r2SCAN meta-GGA gives Ba2GdNbO6 (space group Fm-3m) a principal component of the electric field gradient at the barium site of 0.00 ×10²¹ V/m², a principal component of the electric field gradient at the gadolinium site of 0.00 ×10²¹ V/m², a principal component of the electric field gradient at the niobium site of 0.00 ×10²¹ V/m², a principal component of the electric field gradient at the oxygen site of -1.41 ×10²¹ V/m², an oxygen electric field gradient (EFG) asymmetry parameter of 0.00 and a magnitude of the O quadrupole coupling constant of 0.871 MHz.